First-principles data

At the r2SCAN-D4//ωB97X-D3(BJ) level, the homogeneous gas-phase silylation step MoOCl3 + SiHCl3 → MoO(SiCl3)Cl2 + HCl (remark: not checked against measurements) shows a H(TS) − H(separated reactants) at 298 K on the doublet (S = 1/2) surface of 108.7 kJ/mol.
At the r2SCAN-D4//PBE0-D3(BJ) level, the gas-phase reaction SiH(NMe2)3 + NH3 → Si(NH2)(NMe2)3 + H2 (remark: not checked against measurements; the barrier from the reactants' complex may be much higher) shows an enthalpy of activation at 298 K (one step, relative to separated reactants) of 151.5 kJ/mol.
According to r2SCAN-D4//PBE0-D3(BJ), the gas-phase reaction Mg(EtCp)2 + H2O → Mg(EtCp)(OH) + EtCpH (remark: not checked against measurements; the saddle lies below the separated products; the barrier from the reactants' complex may be much higher) has an enthalpy of activation at 298 K (one step, relative to separated reactants) of -1.7 kJ/mol.
According to CCSD(T)//ωB97X-D3(BJ), the gas-phase abstraction reaction of H atoms with HfCl4 to give HfCl3 and HCl (remark: the same calculation in ωB97M-V missed its lab check on activation energies; strong spin-orbit coupling is left out; its basis overbinds saddles with such heavy atoms, so the barrier is probably too low) has a H(TS) − H(separated reactants) at 298 K on the doublet (S = 1/2) surface of 74.1 kJ/mol.
At the PBE0-D3(BJ)//ωB97X-D3(BJ) level, the gas-phase ligand exchange Pt(MeCp)(CH3)3 + SiH2Cl2 → PtH(MeCp)(CH3)2 + SiHCl2CH3 (remark: not checked against measurements; part of the path wasn't followed, so the barrier may be higher) shows a singlet TS enthalpy relative to isolated reactants (T = 298 K) of 129.3 kJ/mol.
According to RPBE//ωB97M-V, the gas-phase reaction SiH3Br → SiH2 + HBr (remark: the same calculation in ωB97M-V missed its lab check on main-group barriers; the saddle lies below the separated products) has a transition-state enthalpy relative to reactants at 298 K, one step of 259.3 kJ/mol.
At the PBE0-D3(BJ) level, the gas-phase reaction Mo(NEt2)6 + NH3 → Mo(NH2)(NEt2)5 + HNEt2 (remark: not checked against measurements; a species has a lower, rearranged form; the barrier from the reactants' complex may be much higher) shows an enthalpy of activation at 298 K (one step, relative to separated reactants) of 292.3 kJ/mol and an entropy change from separated reactants to the transition state of one step (298 K, 1 bar) of -181 J/(mol K).
At the PW6B95-D3(BJ)//ωB97X-D3(BJ) level, the gas-phase addition WOCl4 + HI → W(OH)Cl4I (remark: not checked against measurements) shows a singlet TS enthalpy relative to isolated reactants (T = 298 K) of 88.5 kJ/mol.